At the r²SCAN level, orthorhombic La2CoO4 (space group Cmce) shows a shear modulus of 61 GPa and a Young's modulus of 160 GPa.
According to r²SCAN+U, Ba8CaNi7F32 (space group P1) has a density of 4.99 g/cm³ and an energy above competing phases of 15 meV/atom.